Simulation summary

Within r2SCAN, La1 Mn1 Si2 in Cmcm is found to have a bulk modulus of 85 GPa. vacancy-ordered double perovskite Cs<sub>2</sub>TiCl<sub>6</sub> was studied in r2SCAN+rVV10, where its bulk modulus equals 16 GPa.